TaNbC2 (space group No. 194), (20-21) face; r2SCAN meta-GGA; surface formation energy: 2.6 J m⁻²
MAB phase Mo2AlB2 (space group Cmmm); r2SCAN+rVV10; ΔH_f: -0.5 eV/atom